Simulation summary

When R-3c LaCuO$_3$ (01-12) on an I-4 Cu$_2$ZnSnSe$_4$ (100) substrate is calculated with r²SCAN+rVV10 with HSE06 band edges (remark: this method failed a lab check: a barrier's change between two metals on one substrate), the electron barrier is 0.316 eV and the hole barrier is 0.447 eV.
When Ag on GaN is measured, the Schottky barrier for electrons is 0.95 eV ((01-10) face, n-type, UHV cleaved, secondary electron threshold). When Fm-3m Ag (111) on a P6$_3$mc GaN (11-20) substrate is calculated with r²SCAN+rVV10 with HSE06 band edges (remark: this method failed a lab check: a barrier's change between two metals on one substrate), the electron barrier is 1.07 eV and the hole barrier is 2.12 eV.
We ran r²SCAN+rVV10 on Im-3m Ta(100) on Pm-3m TbHg(100) and found that its work of separation is 2.84 J/m², its shortest distance across is 3.02 Å and its contact potential is 0.523 eV.
When Pm-3m SrHg (111) on top of C2/c Nb$_2$O$_5$ (100) is calculated with r²SCAN+rVV10, the shortest distance across is 2.37 Å and the interface dipole is -2.38 eV.
When P2$_1$/c MoO$_2$ (010) on top of R-3c Al$_2$O$_3$ (0001) is calculated with r²SCAN+rVV10, the shortest distance across is 1.86 Å and the interface dipole is 0.174 eV.
We ran r²SCAN+rVV10 on I4/m Hf$_5$Te$_4$ (110) on top of C2/m Hf$_2$Te (001) and found that its work of separation is 1.58 J/m², its shortest distance across is 2.88 Å and its contact potential is 0.0390 eV.
When Fm-3m Pb (111) on a P6$_3$/mmc Sc$_2$O$_2$S (0001) substrate is calculated with r²SCAN+rVV10 with HSE06 band edges (remark: this method failed a lab check: a barrier's change between two metals on one substrate), the electron barrier is 0.608 eV and the hole barrier is 2.64 eV.
We ran HSE06 + SOC on an In$_{0.8125}$Al$_{0.1875}$As$_{0.625}$Sb$_{0.375}$/AlGaSb (Al content 62.5%) heterostructure (substrate: AlSb(001)) and found that its electron barrier from the first layer into the second is 0.997 eV, its hole barrier from the first layer into the second is -0.101 eV, its calculated first layer's gap is 0.390 eV and its calculated second layer's gap is 1.29 eV.
We ran r²SCAN+rVV10 with HSE06 band edges on a film of P2$_1$/m PbTi$_3$O$_7$ (100) on I4$_1$/amd TiO$_2$ (101) and found that its valence offset (film less substrate) is 1.69 eV and its conduction offset (film less substrate) is 1.39 eV.
We ran r²SCAN+rVV10 on Fm-3m PrH$_2$ (111) on top of P-4m2 InGaAs$_2$ (112) [zincblende (110)] and found that its shortest distance across is 1.78 Å and its interface dipole is -1.49 eV.
We ran r²SCAN+rVV10 on P4mm PbTiO$_3$ (100) on top of Fd-3m Ge (100) and found that its shortest distance across is 1.97 Å and its interface dipole is -0.911 eV.
We ran r²SCAN with HSE06 band edges on Sc on a GaP (001) substrate (remark: this method failed a lab check: a barrier's change between two contacts on one III–V crystal; this method failed a lab check: a barrier's change between two nitrides or other such compounds on Si or Ge) and found that its electron barrier is 0.745 eV and its hole barrier is 1.49 eV.
When Fd-3m Si (111) on top of Fm-3m BaF$_2$ (111) is calculated with r²SCAN+rVV10, the work of separation is 1.06 J/m², the shortest distance across is 1.74 Å and the interface dipole is 2.55 eV.
When I4/mmm MoSi$_2$ (001) on top of Cmc2$_1$ Si$_2$N$_2$O (110) is calculated with r²SCAN+rVV10 (remark: this method failed a lab check: work of separation), the work of separation is 2.22 J/m².
We ran r²SCAN+rVV10 on Im-3m Mo (100) on top of Pca2$_1$ HfO$_2$ (100) and found that its shortest distance across is 2.03 Å and its interface dipole is -0.430 eV.
We ran r²SCAN+rVV10 on Amm2 BaTiO3(010) on I-42d CuGaSe2(101), fit 2 and found that its work of separation is 0.799 J/m², its shortest distance across is 1.89 Å and its interface dipole is -1.11 eV.
When P6$_3$/mmc Cd (0001) on a P4$_2$/mnm SnO$_2$ (100) substrate is calculated with r²SCAN+rVV10 with HSE06 band edges (remark: this method failed a lab check: a barrier's change between two metals on one substrate), the electron barrier is -0.461 eV and the hole barrier is 3.31 eV.
We ran r²SCAN+rVV10 on Fm-3m Al (111) on top of P-1 HfZrO$_4$ (101) [baddeleyite (-101)] and found that its shortest distance across is 1.80 Å and its interface dipole is 0.867 eV.
We ran r²SCAN+rVV10 with HSE06 band edges on a film of Fm-3m BaTe (100) on Cmcm NaAlF$_4$ (010) and found that its valence offset (film less substrate) is 6.13 eV and its conduction offset (film less substrate) is -1.12 eV.
We ran r²SCAN+rVV10 on Cm AlGa$_3$N$_4$ (010) [wurtzite (11-20)] on top of P-4m2 AlInP$_2$ (100) [zincblende (110)] and found that its work of separation is 1.55 J/m², its shortest distance across is 1.79 Å and its interface dipole is -0.710 eV.
When a film of Fm-3m HfO$_2$ (110) on Pmc2$_1$ AlGaN$_2$ (100) [wurtzite (11-20)], coincidence cell 2 is calculated with r²SCAN+rVV10 with HSE06 band edges, the valence offset (film less substrate) is -1.53 eV and the conduction offset (film less substrate) is -0.485 eV.
We ran r²SCAN+rVV10 on Im-3m Ta(100) on Pnma NiSi(011) and found that its work of separation is 4.53 J/m², its shortest distance across is 2.49 Å and its contact potential is -0.895 eV.
We ran r²SCAN+rVV10 with HSE06 band edges on Ni (111) on BaF$_2$ (111) and found that its electron barrier is 3.50 eV.
When a film of R3m GeTe (11-20) on F-43m GaSb (110) is calculated with r²SCAN+rVV10 with HSE06 band edges, the valence offset (film less substrate) is -0.0537 eV and the conduction offset (film less substrate) is 0.0373 eV.
We ran DFT (r2SCAN) on Ca2AlTaO6 (P21/c) and found that its net moment is 0.0 μB/atom.
When Cmcm VB(010) on Fm-3m Cu(110), fit 3 is calculated with r²SCAN+rVV10, the work of separation is 4.07 J/m², the shortest distance across is 2.13 Å and the contact potential is -0.672 eV.
We ran DFT (r2SCAN) on HfNi on amorphous Al2O3 (remark: a learned potential made the glass; this method failed a lab check: effective work function on HfO₂) and found that its effective work function is 3.81 eV.
When Cu (111) on rutile-structured TiO$_2$ (101) is calculated with r²SCAN+rVV10 with HSE06 band edges, the electron barrier is 0.477 eV.
When the (1 0 2) surface plane of potassium hexafluoroniobate(V) (P4$_2$/mcm) is calculated with DFT (r2SCAN), the ionization energy is 9.9 eV.
We ran DFT (r2SCAN) on FeCu$_3$S$_4$ (I-42m) and found that its net moment is 0.4 μB/atom.
We ran r²SCAN+DMFT at 600 K with a fixed double counting on FeNi$_3$Se$_4$ (P-3m1) (double counting: fixed, kelvin: 600) and found that its magnetic ions' share of the states at the poorer edge of the gap by DMFT, taken as 0 if there is no gap or a wide band sets it is 0.00 %.
When a film of Fd-3m Si (110) on Fm-3m K$_2$Pt (110), coincidence cell 2 is calculated with r²SCAN+rVV10 with HSE06 band edges, the valence offset (film less substrate) is 1.30 eV and the conduction offset (film less substrate) is 0.591 eV.